First-principles data

hexagonal K3Na2Hg3 (P6_3/mcm)
functional: r2SCAN
minimum principal-axis plasma energy ħω_p,min: 2.83 eV
total solar absorptance of a smooth, flat surface: 29 %
plasmonic quality factor −ε_1/ε_2 at 633 nm: 2.15
reflectance at 633 nm: 78 %
visible light transmittance of a film 10 nm thick: 65 %
polarization contrast in reflectance at 633 nm: 12 points

tetragonal Cu3GaS4 (I-42m)
functional: r2SCAN
minimum principal-axis plasma energy ħω_p,min: 3.58 eV
total solar absorptance of a smooth, flat surface: 51 %
visible light transmittance of a film 200 nm thick: 23 %

Mg3Ag12Cd3Al2 (R32), wavelength: 633, thickness: 10
functional: PBEsol
minimum principal-axis plasma energy ħω_p,min: 4.02 eV
intermediate-to-maximum principal plasma frequency ratio: 0.95
reflectance at 633 nm: 78 %
plasmonic quality factor −ε_1/ε_2 at 633 nm: 1.15
L*: 91
a* (redness/greenness): -1

LiAuSb (F-43m), wavelength: 633, thickness: 10
functional: PBE
minimum principal-axis plasma energy ħω_p,min: 6.00 eV
width of the transparency window above the lowest plasmon: 0.00 eV
reflectance at 633 nm: 62 %
plasmonic quality factor −ε_1/ε_2 at 633 nm: 1.25
L*: 64
a* (redness/greenness): 31

CaTe2Br (Cmcm), wavelength: 633, thickness: 10
functional: r2SCAN+rVV10
minimum principal-axis plasma energy ħω_p,min: 0.10 eV
width of the transparency window above the lowest plasmon: 0.00 eV
reflectance at 633 nm: 69 %
plasmonic quality factor −ε_1/ε_2 at 633 nm: 6.37
L*: 86
a* (redness/greenness): -3

orthorhombic TaNBr (Pmmn)
functional: r2SCAN+rVV10
minimum principal-axis plasma energy ħω_p,min: 0.29 eV
total solar absorptance of a smooth, flat surface: 57 %
plasmonic quality factor −ε_1/ε_2 at 633 nm: 0.00
reflectance at 633 nm: 46 %

K4HCl2 (R-3m)
functional: r2SCAN
minimum principal-axis plasma energy ħω_p,min: 0.01 eV
total solar absorptance of a smooth, flat surface: 71 %
plasmonic quality factor −ε_1/ε_2 at 633 nm: 0.00
reflectance at 633 nm: 7 %
polarization contrast in reflectance at 633 nm: 21 points

monoclinic Ac2SnTe4Se3 (P2_1/m), wavelength: 633, thickness: 10
functional: r2SCAN+rVV10
minimum principal-axis plasma energy ħω_p,min: 0.05 eV
intermediate-to-maximum principal plasma frequency ratio: 0.99
reflectance at 633 nm: 45 %
plasmonic quality factor −ε_1/ε_2 at 633 nm: 0.00
L*: 67
a* (redness/greenness): 5

trigonal K7Sr2P (P-3m1)
functional: r2SCAN
minimum principal-axis plasma energy ħω_p,min: 1.20 eV
total solar absorptance of a smooth, flat surface: 32 %
plasmonic quality factor −ε_1/ε_2 at 633 nm: 3.71
reflectance at 633 nm: 77 %
visible light transmittance of a film 10 nm thick: 90 %
polarization contrast in reflectance at 633 nm: 14 points

tetragonal Lu5Hg2N5 (I4/mmm)
functional: r2SCAN+rVV10
minimum principal-axis plasma energy ħω_p,min: 0.39 eV
total solar absorptance of a smooth, flat surface: 60 %
plasmonic quality factor −ε_1/ε_2 at 633 nm: 0.00
reflectance at 633 nm: 34 %
polarization contrast in reflectance at 633 nm: 18 points

cubic LiMgAuIn (F-43m), wavelength: 633, thickness: 10
functional: PBEsol
minimum principal-axis plasma energy ħω_p,min: 7.12 eV
intermediate-to-maximum principal plasma frequency ratio: 1
width of the transparency window above the lowest plasmon: 0.00 eV
reflectance at 633 nm: 25 %
plasmonic quality factor −ε_1/ε_2 at 633 nm: 0.00
L*: 73

SrPd2Si2 (P4/nmm), wavelength: 633, thickness: 10
functional: PBEsol
minimum principal-axis plasma energy ħω_p,min: 3.49 eV
intermediate-to-maximum principal plasma frequency ratio: 1
reflectance at 633 nm: 71 %
plasmonic quality factor −ε_1/ε_2 at 633 nm: 1.20
L*: 83
a* (redness/greenness): 1